Computed values

| Formula | System | Functional | Remark | Result |
|---|---|---|---|---|
| wurtzite AlN alloyed with Mg and Sn at 12.5% and 12.5% of the cation sites, respectively | stress-free, one quasi-random Al36Mg6Sn6N48 cell, uniform polarization reversal through the layered hexagonal structure | HSE06 on r²SCAN+rVV10 geometries | not checked against measurements | ferroelectric switching barrier 216.0 meV per formula unit |
| OH-containing amorphous SiO2 (OH/Si molar ratio 1/6, cell composition Si36O75H6) | reaction Si-O + H2O → Si-OH + H-O of one molecule with one Si-O bond, at one 1.62 Å bond picked as typical, with the attacked Si bonded to 4 O, and the leaving O to 2 Si at an angle of 142° to the bond | r²SCAN on r²SCAN+rVV10 geometries | the same calculation in r2SCAN+rVV10 missed its lab check on reaction energies; the glass is a bond-switching model | reaction energy ΔE referenced to the isolated molecule and the bare glass, negative if favorable 0.24 eV |